First-principles data

(11-20) rhombohedral Ba2AuO2Br surface [R-3m], 8.6 Å film by DFT (PBEsol) → CBM depth below vacuum 1.39 eV
trigonal magnesium iodide [P3m1], nanosheet, 4 layers by PBEsol+D3(BJ) → CBM depth below vacuum 2.80 eV
(100) tetragonal Li2CdSiS4 surface [I-4], 5.6 Å film by r2SCAN meta-GGA → CBM depth below vacuum 2.77 eV
(10-11) rhombohedral Li2CaAg2P2 surface [R-3m], 7.3 Å film by r2SCAN+D4+SOC → CBM depth below vacuum 2.89 eV
Tl5BiTe4 [C2/m], (010) surface, 9.0 Å film by r2SCAN meta-GGA → CBM depth below vacuum 3.52 eV
orthorhombic CsO4I [Pnma], (001) surface, 21.6 Å film by WC → CBM depth below vacuum 3.85 eV
(100) tetragonal NaAgIn2Te4 surface [I-42m], 9.6 Å film by PBEsol+D3(BJ) → CBM depth below vacuum 4.04 eV
PtSe2Br2, neutral Se-on-Br antisite in a sheet, 20-atom cell by r2SCAN meta-GGA (remark: doubtful) → CBM depth below vacuum 5.74 eV